Simulation summary

Al in Fm-3m, #225, Re randomly substituted for Al, concentration of 2.9 per 100 host sites
functional: DFT-PBEsol
root-mean-square displacement of the atoms from their lattice sites: 0.07 Å
largest principal strain against the perfect crystal at equal volume (in any cell, uncertain by up to 2 points): 0.5 %

α-quartz SiO2(10-10) with 7.6 vicinal silanols per nm², O atom (bonded to O and Si of the surface) of reacted atomic O (turned into HO2 (with OH from the slab, on Si)), coverage 0.76 per nm²
functional: PBEsol ΔSCF on r2SCAN+rVV10 geometries
remark: its lab check passed, but had no case like this; other products may be lower; less sure, as electrons probably drifted into a level that the hole pulls down
core-level O 1s binding energy (from the vacuum level of the adsorbate-free surface, calibrated to one measured line): 539.41 eV
core-level O 1s binding-energy shift (relative to the substrate's own line): 1.33 eV

insertion Sn(CH3)4(g) + SiCl2(g) → Sn(SiCl2CH3)(CH3)3(g)
functional: ωB97X-D3(BJ)
reaction entropy at 298 K and 1 bar: -153.2 J/(mol K)
zero-point contribution to the reaction enthalpy: 7.9 kJ/mol

Si, gold at a substitutional site complexed with the lithium interstitial, charge 0, spin 1, about C3v symmetry, nucleus: Si with 4 Si at 2.35 to 2.36 Å, 3.84 Å from the atom with the most spin, mean of 6 alike
functional: DFT-HSE06
remark: the ground state is unsure; the isotropic part lacks core polarization
principal ²⁹Si hyperfine value (smallest in size): -3.28 MHz
principal ²⁹Si hyperfine value (middle in size): -3.55 MHz
principal ²⁹Si hyperfine value (largest in size): -8.77 MHz

In-Ga-Zn oxide (amorphous, 1:3:6 metal atomic ratio), O atom (bonded to 1 In, 1 Ga and 1 Zn; 3.81 Å from the defect) at an O vacancy (charge 0; the missing O was bonded to 3 In and 1 Zn; nearest metals In at 2.0 Å, Zn at 2.4 Å, In at 2.5 Å, In at 2.5 Å and In at 3.0 Å)
functional: HSE06 on r2SCAN geometries
remark: such values missed their lab check; a learned potential made the glass; it may ionize in a larger cell
quadrupole coupling C_Q of ¹⁷O: 4.71 MHz

m-HfO2, tin incorporated on the hafnium sublattice complexed with tantalum incorporated on the hafnium sublattice, spin-1/2 center with charge 0 and roughly C1 symmetry
functional: DD-PBE0 on HSE06 geometries
remark: this charge is never the stable one
net spin on all the Hf atoms: 0.07 electrons
net spin on all the O atoms: 0.47 electrons
net spin on all the Sn atoms: 0.37 electrons
net spin on all the Ta atoms: 0.09 electrons

near-interface V_As plus F for Al2O3 on Ga-terminated GaAs(001), 1.7 Å into GaAs from interface 1 (cation-terminated top (001) face of GaAs, in contact with Al2O3)
functional: DFT-r2SCAN
remark: one site in one model; a metastable level in HSE06; the same calculation in HSE06 missed its lab check
transition level above valence band of GaAs (+2/+1): 0.44 eV

reaction N2H4* → 2 NH2* on Ru(0001) precovered with 1.9 (MeCp) per nm², surface cell area 1.59 nm²
functional: r2SCAN+rVV10//rev-vdW-DF2
remark: the same calculation in rev-vdW-DF2 missed its lab check on clean surfaces' barriers; the clean surface's cell may differ in width
energy of the transition state less that on the clean surface, both relative to the gas: 0.64 eV

a-InZnO (In:Zn = 1:3), O atom (of a hydroxyl; neighbours Zn at 2.00 Å (which has 4 O), Zn at 2.01 Å (4 O), In at 2.24 Å (3 O); H at 1.006 Å; 1.01 Å from the defect) at interstitial H (charge -1; as a hydroxyl; nearest metals Zn at 2.3 Å, Zn at 2.4 Å, Zn at 2.4 Å, In at 2.7 Å and Zn at 2.8 Å)
functional: HSE06 on r2SCAN geometries
remark: such values missed their lab check; a learned potential made the glass; it may ionize in a larger cell; metals trap two of the electrons, and in HSE06 such forms are almost never as stable as charge +1; includes a lasting rearrangement of the glass
quadrupole coupling C_Q of ¹⁷O: -3.67 MHz
field-gradient asymmetry η: 0.62

regular Si-Si bond with added OH near the interface of SiO2 on Si0.75Ge0.25(001) strained to Si, depth in Si0.75Ge0.25 = 1.6 Å, relative to interface 1
functional: HISS
remark: one site in one model; a lower structure may be missing; not checked against measurements
passivation reaction energy (negative if exothermic) exchanging atoms with O2 molecules and H2 molecules (Fermi level at mid-gap of Si0.75Ge0.25): -2.93 eV
passivation reaction energy (negative if exothermic) from H2O, releasing 1/2 H2 (Fermi level at mid-gap of Si0.75Ge0.25): -0.17 eV

Ni3Si in Pm-3m, #221, L1₂, sheared along [11-2] on (111), normal and other shear stresses relaxed
functional: DFT-r2SCAN
remark: past the first instability in r2SCAN
shortest Ni-Ni distance (among the unstrained crystal's neighbours, at the highest stress): 2.41 Å
longest Ni-Ni distance (among the unstrained crystal's neighbours, at the highest stress): 2.65 Å
shortest Ni-Si distance (among the unstrained crystal's neighbours, at the highest stress): 2.41 Å
longest Ni-Si distance (among the unstrained crystal's neighbours, at the highest stress): 2.65 Å

zincblende CSi, carbon-on-silicon antisite complexed with the hydrogen interstitial, 3C polytype, charge +1, C3v symmetry, local vibrational mode: the highest of 4, mainly a stretch of C-H
functional: DFT-r2SCAN
isotope shift of the harmonic wavenumber (D in place of the defect's H): -796.7 cm-1
harmonic H/D wavenumber ratio (D in place of the defect's H): 1.367
isotope shift of the harmonic wavenumber (¹³C in place of ¹²C at a C 1.09 Å from the defect's H): -7.4 cm-1

gas-phase reaction W(CO)5(NCMe) → W(CO)5 + MeCN, NCMe: acetonitrile
functional: a collision-limit estimate on r2SCAN-D4//PBE0-D3(BJ)
remark: not checked against measurements
log10 of an upper bound on the high-pressure rate constant in s⁻¹ (200 °C): 1.1
log10 of an upper bound on the high-pressure rate constant in s⁻¹ (300 °C): 4.0
log10 of an upper bound on the high-pressure rate constant in s⁻¹ (400 °C): 6.1

Ge, gold at a substitutional site, global-minimum configuration found for each charge state
functional: DFT-r2SCAN
remark: the spin is unsure
lowest principal value of the elastic dipole (positive if it expands the crystal) (charge +1, Fermi level at the valence band top): -2.0 eV
middle principal value of the elastic dipole (positive if it expands the crystal) (charge +1, Fermi level at the valence band top): -2.0 eV
highest principal value of the elastic dipole (positive if it expands the crystal) (charge +1, Fermi level at the valence band top): 9.6 eV

SiO2 on (110) silicon, Si atom (bonded to 2 O at 1.60 to 1.61 Å, 1 Cl at 2.03 Å and 1 Si at 2.32 Å; bonded to the added Cl; 1.3 Å into the amorphous SiO2 from the interface) at a Si dangling bond (backed by two O and one Si) with added Cl (charge 0; 1.8 Å into the amorphous SiO2 from the interface) in a stack
functional: r2SCAN ΔSCF on HSE06 geometries
remark: atoms' shifts narrowly missed their lab check; one small model of the interface; the frozen core made Si's shifts 12% too large in test molecules; includes this model's interface dipole
core-level Si 2p binding-energy shift (relative to the mean line inside the Si without the defect): 2.60 eV

a Ga vacancy near the interface of SiO2 on the polar faces of Al0.25Ga0.75N, 1.2 Å into the Al0.25Ga0.75N from interface 2, the N face, (000-1), of Al0.25Ga0.75N against SiO2, at a site bonded to 4 N
functional: HISS
remark: one site in one model; the defect moves or rebonds away from this site; not converged with the cell's size; an unsure charge correction; the same calculation in HSE06 missed its lab check
transition level above valence band of Al0.25Ga0.75N (-2/-3): 2.67 eV